First-principles data

r2SCAN predicts that V2InSn3 (Cmmm) has a density of 7.27 g/cm³, a cohesive energy of 3.68 eV/atom and a states at Fermi level of 0.288 per eV per atom.

r2SCAN predicts that CoMoN2 (P63/mmc) has a density of 7.96 g/cm³, an energy above competing phases of -24 meV/atom and a cohesive energy of 5.34 eV/atom.

r2SCAN gives Mo7Si3 (I4/mmm, tetragonal) a density of 8.39 g/cm³, an energy above competing phases of 325 meV/atom, a cohesive energy of 5.37 eV/atom and a states at Fermi level of 0.62 per eV per atom.

r2SCAN gives AuPdZrYBa (Cmcm, orthorhombic) a density of 7.10 g/cm³, an energy above competing phases of 90 meV/atom, a cohesive energy of 4.48 eV/atom and a states at Fermi level of 0.62 per eV per atom.